Computed values

BaSnO3 with the perovskite structure, (001) film at +1% biaxial strain, space group Fmmm, pseudocubic axes a ≤ b, single domain at 0 K and fixed strain; DFT-LDA (remark: not checked against measurements; its symmetry isn't settled); permittivity between fields of ±1 MV/cm (normal to the film): 19.3; polarization induced by 1 MV/cm (normal to the film): 1.62 μC/cm²; energy density stored at 1 MV/cm (normal to the film): 0.81 J/cm³
a (001) superlattice of rutile TiO2 and ZrO2, 3 and 3 cation planes in turn, stress-free, space group Amm2, the ideal rutile cell's axes a ≤ b, single domain at 0 K and fixed strain; DFT-LDA (remark: the same calculation in r2SCAN+rVV10 missed its lab check; the cell is polar, so this may be a frozen ferroelectric's response; undoped rutile TiO2 comes out much too soft); permittivity between fields of ±1 MV/cm (normal to the layers): 67.4; polarization induced by 1 MV/cm (normal to the layers): 5.88 μC/cm²; energy density stored at 1 MV/cm (normal to the layers): 2.90 J/cm³
perovskite-phase SrTiO3 with Nb occupying 1 of the Ti sites and N occupying 1 of the O sites in 4 formula units, minimum-energy configuration among those sampled, fully optimized, P4 symmetry, a ≤ b ≤ c in pseudocubic notation, monodomain, clamped-cell response at 0 K; r²SCAN+rVV10 with PBEsol's Born charges and ε∞ (remark: this method missed its lab check; functionals disagree on whether it's polar; the cell is polar, so this may be a frozen ferroelectric's response; omits the quantum motion that keeps real SrTiO3 non-polar); permittivity between fields of ±1 MV/cm (along a): 154; polarization induced by 1 MV/cm (along a): 13.59 μC/cm²; energy density stored at 1 MV/cm (along a): 5.38 J/cm³
superlattice built from repeated rutile TiO2/ZrO2 (001) bilayers, 3 and 1 cation planes in turn, stress-free, space group Imma, the ideal rutile cell's axes a ≤ b, single domain at 0 K and fixed strain; DFT (PBEsol) (remark: the same calculation in r2SCAN+rVV10 missed its lab check; undoped rutile TiO2 comes out much too soft); permittivity between fields of ±1 MV/cm (normal to the layers): 212; polarization induced by 1 MV/cm (normal to the layers): 18.67 μC/cm²; energy density stored at 1 MV/cm (normal to the layers): 7.88 J/cm³
Al-doped rutile TiO2 with 2 Al replacing Ti and 1 O vacancy per 16 formula units, lowest arrangement found, (110) film strained 50% of the way to the lattice of IrO2, space group Cm, the ideal rutile cell's axes a ≤ b, single domain at 0 K and fixed strain; DFT (PBEsol) (remark: the same calculation in r2SCAN+rVV10 missed its lab check; the rutile cell can't hold a distortion that may lower it; for one orientation of the dopants; the cell is polar, so this may be a frozen ferroelectric's response; undoped rutile TiO2 comes out much too soft); permittivity between fields of ±1 MV/cm (normal to the film): 66.5; polarization induced by 1 MV/cm (normal to the film, in the stiffer sense): 5.70 μC/cm²; energy density stored at 1 MV/cm (normal to the film, in the stiffer sense): 2.82 J/cm³
CaTiO3 with the perovskite structure, (001) film clamped to the lattice of LaNiO3, space group P21/m, pseudocubic axes a ≤ b, single domain at 0 K and fixed strain; DFT (PBEsol) (remark: the same calculation in r2SCAN+rVV10 missed its lab check; its symmetry isn't settled; r2SCAN+rVV10 overestimates undoped CaTiO3's permittivity); permittivity between fields of ±1 MV/cm (normal to the film): 214; polarization induced by 1 MV/cm (normal to the film): 18.86 μC/cm²; energy density stored at 1 MV/cm (normal to the film): 5.03 J/cm³
anatase TiO2 with 1 Hf for Ti in 8 formula units, (101) film at 0% biaxial strain, space group P-42m, the ideal anatase cell's axes, single domain at 0 K and fixed strain; DFT (PBEsol) (remark: the same calculation in r2SCAN+rVV10 missed its lab check); permittivity between fields of ±1 MV/cm (normal to the film): 70.7; polarization induced by 1 MV/cm (normal to the film, in the stiffer sense): 6.02 μC/cm²; energy density stored at 1 MV/cm (normal to the film, in the stiffer sense): 2.85 J/cm³
rock-salt MgO with 1 Ba for Mg in 16 formula units, stress-free, space group Im-3m, pseudocubic axes a ≤ b ≤ c, single domain at 0 K and fixed strain; DFT-LDA (remark: not checked against measurements; r2SCAN+rVV10 misses the rise in permittivity seen in real (Be,Mg)O films); permittivity between fields of ±1 MV/cm (along c): 19.9; polarization induced by 1 MV/cm (along c): 1.67 μC/cm²; energy density stored at 1 MV/cm (along c): 0.84 J/cm³